DFT results

| crystal | case | functional | remark | result |
|---|---|---|---|---|
| (011)-oriented head-to-tail 90° domain wall in the Pca21 phase of Hf0.5Zr0.5O2 | a twin that exchanges b and c, by the operation (-a,c,b), cations ordered in planes that alternate along a | HSE06 on r2SCAN+rVV10 geometries | not checked against measurements | domain wall energy 534.1 mJ/m²; barrier for the whole wall to move one step, with oxygen staying in its cation tetrahedron 120.0 mJ/m² |
| (11-20) 180° domain wall in wurtzite AgI | armchair-type inversion domain boundary (IDB) | r2SCAN+rVV10 | not checked against measurements; a lower form on the path isn't counted | domain wall energy -4.2 mJ/m²; domain-wall migration barrier per unit area 25.2 mJ/m²; threshold field for barrier-free displacement of the whole domain wall at 0 K 18 MV/cm |
| (110) 180° DW in polar Pca21-phase HfO2 | with the tetragonal pattern kept and the polar layers shifted by half a cell | GGA-PBEsol | not checked against measurements | domain wall energy 418.3 mJ/m²; barrier for the whole wall to move one step, with oxygen staying in its cation tetrahedron 38.1 mJ/m²; difference in polarization between the two sides of the wall, O staying in its cation tetrahedron 108.7 μC/cm² |
| the 180° domain wall on (010) in polar orthorhombic (Pca21) Hf0.964Si0.036O2 | with the tetragonal pattern reversed and the polar layers in register, which is locally Pbca, one random arrangement of 168 sites | PBEsol on r2SCAN+rVV10 geometries | not checked against measurements; a lower form on the path isn't counted | domain wall energy -18 mJ/m² |
| (31-40) 180° domain wall in wurtzite CuBr | an IDB* broken by a kink at every 3.5 cells, which steps forward by shifting these kinks along | r2SCAN+rVV10 | not checked against measurements; the cell's two walls may interact | domain wall energy -14.7 mJ/m²; domain-wall migration barrier per unit area 23.4 mJ/m² |
| (21-30) 180° domain wall in wurtzite AlN | IDB* with kinks 2.5 u.c. apart, migration step = shift of the existing kinks, +3% biaxial strain ⊥ c | r2SCAN+rVV10 | not checked against measurements | domain wall energy 249.5 mJ/m²; domain-wall migration barrier per unit area 145.2 mJ/m²; threshold field for barrier-free displacement of the whole domain wall at 0 K 20 MV/cm; polarization change from one side of the DW to the other 241.7 μC/cm² |
| (21-30) 180° domain wall in wurtzite ZnO | IDB* with kinks 2.5 u.c. apart, migration step = shift of the existing kinks, +2% biaxial strain ⊥ c | r2SCAN+rVV10 | not checked against measurements | domain wall energy 177.9 mJ/m²; domain-wall migration barrier per unit area 64.5 mJ/m²; polarization change from one side of the DW to the other 152.5 μC/cm² |
| (100) 180° DW in polar Pca21-phase ZrO2 | with the tetragonal pattern kept and the polar layers in register | LDA on r2SCAN+rVV10 geometries | not checked against measurements | domain wall energy 209.8 mJ/m²; barrier for the whole wall to move one step, with oxygen staying in its cation tetrahedron 70.7 mJ/m² |
| the 180° domain wall on (10-10) in wurtzite GaN | the zigzag inversion boundary IDB*, at -2% biaxial strain across the polar axis | HSE06 on r2SCAN+rVV10 geometries | not checked against measurements | domain wall energy 346.7 mJ/m²; domain-wall migration barrier per unit area 652.0 mJ/m² |
| (21-30) 180° domain wall in wurtzite BN | an IDB* broken by a kink at every 2.5 cells, which steps forward by shifting these kinks along | HSE06 on r2SCAN+rVV10 geometries | not checked against measurements | domain wall energy 930.6 mJ/m²; domain-wall migration barrier per unit area 660.9 mJ/m² |
| (21-30) 180° domain wall in wurtzite CdSe | IDB* with kinks 2.5 u.c. apart, migration step = shift of the existing kinks, -3% biaxial strain ⊥ c | r2SCAN+rVV10 | not checked against measurements | domain wall energy 154.5 mJ/m²; domain-wall migration barrier per unit area 78.0 mJ/m²; threshold field for barrier-free displacement of the whole domain wall at 0 K 22 MV/cm; polarization change from one side of the DW to the other 108.8 μC/cm² |
| the 180° domain wall on (11-20) in wurtzite SiC | the armchair inversion boundary, at -4% biaxial strain across the polar axis | HSE06 on r2SCAN+rVV10 geometries | not checked against measurements | domain wall energy 669.3 mJ/m²; domain-wall migration barrier per unit area 740.5 mJ/m² |